ZrTi3NbN5 (space group I4mm); MACE-MPA-0 (machine-learned potential); lowest optical phonon at the zone centre (negative if imaginary) 92.43 cm⁻¹
monoclinic InSe (space group C2/m), +0.75% uniaxial strain along [010]; PBE+D3; lowest optical phonon at the zone centre (negative if imaginary) 49.62 cm⁻¹